Computed values

- TiO2(101) (anatase, clean surface), ordered monolayer of the carboxylic acid C12H25NO2 (R-COOH → RCOO* + H*, R = 11-aminoundecyl, H* on a surface anion), 2.58 molecules/nm², 1 per cell: rev-vdW-DF2 number of gauche bonds in the tails 0 per cell, mean number of bonds to the surface 2 per molecule, mean bond length from the molecule's O to the surface's Ti 2.08 Å